{"compound": "gas-phase Br-loss channel [AlClBr2]⁺ → [AlClBr]⁺ + Br", "method": "ωB97M-V//ωB97X-D3(BJ)", "remark": "not checked against measurements", "ΔE of dissociation at 0 K [eV]": 1.28}
{"compound": "the gas-phase dissociation GaH(PH3)⁺ → GaH + PH3⁺", "method": "ωB97M-V//ωB97X-D3(BJ)", "remark": "not checked against measurements", "ΔE of dissociation at 0 K [eV]": 2.66}
{"compound": "gas-phase dissociation InMe(OtBu)⁻ → In(OtBu) + CH3⁻", "method": "ωB97M-V//ωB97X-D3(BJ)", "remark": "not checked against measurements", "ΔE of dissociation at 0 K [eV]": 2.40}
{"compound": "removal of one neutral PF3 fragment from the free RuH(PF3)3⁻ ion to leave RuH(PF3)2⁻", "method": "ωB97M-V//ωB97X-D3(BJ)", "remark": "not checked against measurements", "ΔE of dissociation at 0 K [eV]": 2.32}
{"compound": "gas-phase dissociation W(iPr)Cl5⁺ (rearranged) → W(iPr)Cl4⁺ + Cl", "method": "ωB97M-V//ωB97X-D3(BJ)", "remark": "not checked against measurements; a ground state's spin is unsure", "ΔE of dissociation at 0 K [eV]": 2.96}
{"compound": "the gas-phase dissociation CHF3⁻ (in loosely held pieces) → CF3⁻ + H", "method": "ωB97M-V//ωB97X-D3(BJ)", "remark": "not checked against measurements; the ion is at best metastable", "ΔE of dissociation at 0 K [eV]": 1.74}
{"compound": "gas-phase reaction CCl2BrI⁻ → CClBrI + Cl⁻", "method": "ωB97M-V//ωB97X-D3(BJ)", "remark": "not checked against measurements", "ΔE of dissociation at 0 K [eV]": 1.08}
{"compound": "the gas-phase dissociation TiF4(SMe2)⁻ → TiF3(SMe2) + F⁻", "method": "ωB97M-V//ωB97X-D3(BJ)", "remark": "not checked against measurements", "ΔE of dissociation at 0 K [eV]": 3.45}